Calculated properties

1. hafnium(IV) sulfide (P63/mmc, No. 194), Nb replacing Hf (Nb_Hf), in the growth that favours it most: r²SCAN+rVV10 with HSE06 band edges ΔEf(q = +1) with the Fermi energy at the VBM -0.18 eV, ΔEf(q = 0) with the Fermi energy at the VBM 0.86 eV, ΔEf(q = -1) with the Fermi energy at the VBM 2.41 eV
2. ZrMoSi (Pnma, No. 62), neutral vacant Mo site (Va_Mo), Mo-rich: r2SCAN meta-GGA unrelaxed formation energy E_f 2.68 eV, change in total magnetization 0.0 μB